First-principles data

Cs2S3 [Cmc21] / LDA (remark: doubtful: it includes the strain energy of another functional's geometry) / ΔE_f: -1.0 eV/atom
IrCdSr₃O₆ [R3̄c], -1.6% biaxial strain in the (0001) plane / LDA / highest spin moment of any atom: 0.229 μ_B / half-trace of the in-plane stress tensor (compression negative): -3.902 GPa
Sn2WCrS8 [Pmm2] / PET-OMat-S (machine-learned potential) / Hill-averaged shear modulus G_H: 13.12 GPa / Hill Young's modulus E_H: 34.23 GPa / Poisson's ratio (Voigt–Reuss–Hill average): 0.304 / longitudinal wave speed c_L in a polycrystal: 3.125 km s⁻¹ / shear sound speed (polycrystalline): 1.658 km s⁻¹ / Θ_D (elastic): 199.5 K
SiIn [Fm3̄m] / PBE / N(E) within ~0.2 eV of E_F: 0.508 states/eV per atom / ⟨v_F⟩: 11.97 10⁵ m/s / E − E(I4̄m2): 6.82 meV per atom
ordered Ga₀.₆₂₅Al₀.₃₇₅N [P3m1] / PBEsol / calculated electronic band gap: 2.4 eV
ordered CaHf₀.₅Zr₀.₅O₃ [Fm3̄m], on the lattice of Sr2HfZrO6 / PBE / calculated minimum vertical band gap: 3.437 eV
AlInTe₃ [P6₃/mmc] / PET-OMat-S (machine-learned potential) / Hill-averaged shear modulus G_H: 6.15 GPa / Hill Young's modulus E_H: 17.55 GPa / C11: 47.44 GPa / C12: 45.41 GPa / C13: 26.89 GPa / C33: 70.08 GPa
ordered Mg₀.₂₅Zn₀.₇₅O [R3m], -1% uniaxial strain along [1-100] / PBEsol (remark: doubtful: the differences between the cells may be largely numerical noise or rounding) / harmonic mean of the directional hole effective masses: 0.564 m₀